Calculations on orthorhombic CdSiPBi in I212121 with GGA-PBEsol yield an average volume per atom of 26.2 Å3/atom.
Calculations on trigonal HgSnGaF6 in P3 with r2SCAN+rVV10 yield a DOS near EF (about ±0.2 eV) of 0.314 states/eV per atom.
With HSE12s, we obtain for monoclinic Hf10PbSi in C2/m a calculated bandgap energy of 0.00 eV.
With HISS, we obtain for tetragonal WPtRh in P4/nmm a DOS near EF (about ±0.2 eV) of 0.486 states/eV per atom, a Hill shear modulus of 117.3 GPa, an aggregate Young's modulus Y (VRH) of 311.9 GPa, a second-order elastic constant C11 of 582.4 GPa, a second-order elastic constant C12 of 124.1 GPa and a second-order elastic constant C13 of 213.0 GPa.
With HSE06+D3(BJ), we obtain for monoclinic AuCdI3 in C2/m (remark: without LO-TO splitting) a highest optical phonon frequency at Γ of 151 cm-1.
Calculations on orthorhombic CoCuCrS4 in P222 with rVV10 yield an E_f of -0.52 eV atom⁻¹.
With PET-OMat-S (machine-learned potential), we obtain for rhombohedral ordered BeCdS1.5Te0.5 in R3m an average volume per atom of 22.3 Å3/atom.
With r²SCAN, we obtain for monoclinic CaY3Au4Li4 in Cm an E_f of -0.57 eV atom⁻¹.
With r2SCAN-L, we obtain for rhombohedral LuGaCO in R-3m (remark: doubtful: it includes the strain energy of another functional's geometry) an E_f of -1.51 eV atom⁻¹.
Calculations on tetragonal ScCoFeGe2 in I-4m2 with r²SCAN yield an average volume per atom of 14.7 Å3/atom.
Calculations on tetragonal ordered Sc0.25Ga0.5Al0.25N in I-4 with MACE-MPA-0 (machine-learned potential) (remark: without LO-TO splitting) yield a highest optical phonon frequency at Γ of 641 cm-1.
With r2SCAN+rVV10, we obtain for CaFe2I6 in C2/m an average volume per atom of 34.7 Å3/atom.